Task: estimate the r2SCAN+rVV10 result for TaF5 adsorbed on Ru(0001), with a full layer of H in fcc hollows (coverage 0.99 per nm², intact).
Answer: deformation energy of the surface 0.01 eV, adsorbate deformation energy 0.16 eV, interaction energy of the strained adsorbate and surface in the distortion/interaction analysis -0.60 eV, adsorption energy contribution from nonlocal vdW correlation -0.35 eV, change in zero-point energy upon adsorption 0.01 eV and highest normal-mode wavenumber of the adsorbate in the harmonic approximation 732 cm^-1

Task: estimate the PBEsol result for substitutional H_O in the a-HfO2-based stack between TiN(001) electrodes, O excess 5.2 nm⁻² (mixed Hf/Ti site (1 Hf, 1 Ti), 2.6 Å from the electrode's outermost plane at interface 1, 8.6×10¹³ cm⁻²) (remark: one site in one model; the defect moves or rebonds away from this site; its own relaxation would lower it; not checked against measurements).
Answer: formation energy at the Fermi energy of the electrode, using H2 and O2 molecules as chemical potential references 2.56 eV

Task: estimate the r2SCAN on r2SCAN+rVV10 geometries result for a surface O atom (bonded to 2 Zr; level with the surface's top heavy atom; one of 3 alike) of bare monoclinic ZrO2(-111).
Answer: Bader effective charge of oxygen in the ground state -1.20 e and Bader charge of O with the core hole (hole charge included) -0.74 e

Task: estimate the ωB97M-V//ωB97X-D3(BJ) result for the gas-phase ion-pair formation e⁻ + ZnCl2(NMe3) → ZnCl2⁻ + NMe3⁺ + e⁻ (remark: not checked against measurements).
Answer: 0 K thermochemical threshold energy 7.69 eV